Computed values

We ran DFT-HSE06 on a gallium vacancy near the interface of an Al₂O₃ layer on the Ga-terminated GaAs(001) surface (3.2 Å into the GaAs from interface 1, the upper cation-terminated (001) face of GaAs against Al₂O₃, site bonded to 4 As) (remark: one site in one model; shallow levels aren't counted; includes a wider rearrangement of the stack; the defect moves or rebonds away from this site) and found that its charge state with minimum formation energy at the GaAs VBM is 3 e and its stable charge state at the CBM of GaAs is -3 e.